DFT results

bare θ-TaN(0001), ending in Ta, C atom (in C4H12NSi; bonded to 3 H and Si) of reacted SiMe2(NMe2)2 (split into C4H12NSi (on Ta) and C2H6N (on Ta)), coverage 1.12 per nm² | r2SCAN on r2SCAN+rVV10 geometries (remark: the surface is metastable, as it has a lower form; other products may be lower; the hole is probably overscreened in this small cell) | C Bader charge (core-hole state, incl. hole charge) -1.35 e | number of electrons gained by the adsorbate on core-hole formation from Bader analysis, which overestimates the charge transfer 0.75